First-principles data

Q: What does HISS give for a regular Si-O bond near the interface of HfSiO4 on Si(001) (0.1 Å into the Si from interface 1, the upper (001) face of Si against HfSiO4, total charge 0, reaction: Si-O + HF → Si-F + H-O) (remark: one path at one site in one model; an end point may not be fully relaxed; more than one step, with one saddle converged; not checked against measurements)?
A: The ΔE‡ (forward) is 1.73 eV and the backward barrier is 0.14 eV.

Q: What does HISS give for an O vacancy close to the SiO$_{2}$/Si$_{0.25}$Ge$_{0.75}$(001) interface, with unstrained Si$_{0.25}$Ge$_{0.75}$ (0.1 Å into the Si0.25Ge0.75 from interface 1, total charge 0, reaction: Si-Si + HF → Si-F + H-Si) (remark: one path at one site in one model; an end point may not be fully relaxed; not checked against measurements)?
A: The ΔE‡ (forward) is 2.03 eV, the backward barrier is 2.04 eV and the energy of the final state relative to the initial state is -0.01 eV.

Q: What does HSE06 give for a regular N atom near the interface of nitrided SiO2 on the polar faces of 4H-SiC (1.2 Å into the amorphous SiO2 from interface 1, the Si face, (0001), of 4H-SiC against nitrided SiO2, total charge +1, reaction: H in a bond of the channel → H on the interface's N) (remark: one path at one site in one model; not checked against measurements)?
A: The ΔE‡ (forward) is 0.40 eV, the backward barrier is 2.24 eV and the energy of the final state relative to the initial state is -1.85 eV.

Task: estimate the HISS result for a regular Si-O bond adjacent to the SiO$_{2}$/Si(001) interface (0.7 Å into the amorphous SiO2 from interface 1, total charge 0, reaction: among the atoms of Si-O + HCl, a step that breaks Cl-H and forms Si-Cl and O-H) (remark: one path at one site in one model; a more direct path may be much lower; not checked against measurements).
Answer: ΔE‡ (forward) 1.75 eV and backward barrier 0.19 eV